DFT results

Q: What does PBEsol give for a S dopant on a N site in sinoite (disilicon dinitride oxide) (1 in 12) (remark: doubtful: it includes the strain energy of another functional's geometry)?
A: The substitution energy E<sub>sub</sub> is 4.89 eV.

Q: What does r²SCAN give for the neutral Nb vacancy in TaNbVN<sub>3</sub> [P3] (36-atom cell, from the pure elements)?
A: The ΔE<sub>f</sub> is 4.63 eV.

Q: What does PET-OMat-S (machine-learned potential) give for the (10-10) surface of YSc<sub>2</sub>N<sub>3</sub> [P-3m1] (8.4 Å film)?
A: The surface energy per unit area is 2.66 J/m².

Q: What does PBEsol give for In substituting for Ge in Sn2GeSiO8 [Cmmm] (1 in 4)?
A: The substitution energy E<sub>sub</sub> is 1.77 eV.

Task: estimate the revPBE result for TiVO<sub>3</sub> [R3c].
Answer: largest atomic spin magnetic moment 1.693 μ_B

When the (110) surface of InP (F-43m) is measured, the ionisation energy is 5.69 eV ((110) face, photothreshold).
Task: estimate the PBE0@PBE result for the (110) surface of zincblende indium(III) phosphide (14.5 Å film).
Answer: ionization energy 5.91 eV

Q: What does vdW-DF-cx give for the neutral Se vacancy in ordered MoSe<sub>0.5</sub>Te<sub>1.5</sub> [P3m1] (24-atom cell)?
A: The computed energy separation between the highest filled and lowest empty states is 0.000 eV.

Task: estimate the MACE-MPA-0 (machine-learned potential) result for the neutral O vacancy (next to 2 Cd, 1 Sn and 1 Zn) in CdZnSnO<sub>4</sub> [Imma] (28-atom cell, from the pure elements).
Answer: ΔE<sub>f</sub> 3.60 eV